Simulation summary

Formula & Symmetry & System & Method & Result \\
\hline
monoclinic CoNiSi2 & P2_1/m, no. 11 & m/n superlattice, m = 2, n = 2 & PBEsol & avg. distance from Ni to its 10 NNs 2.471 Å; avg. distance from Co to its 10 NNs 2.469 Å \\
monoclinic Cu4La2NiPt & Pm, no. 6 & m/n superlattice, m = 1, n = 1 & r2SCAN & avg. distance from Ni to its 10 NNs 2.730 Å; avg. distance from Pt to its 10 NNs 2.789 Å \\